Simulation summary

HSE06 run on 1T-hafnium(IV) sulfide, Pt_{i} defect finished: d_min(Pt–S), q = +4 = 2.41 Å, d_min(Pt–S), q = +3 = 2.41 Å, d_min(Pt–S), q = +2 = 2.38 Å, d_min(Pt–S), q = 0 = 2.34 Å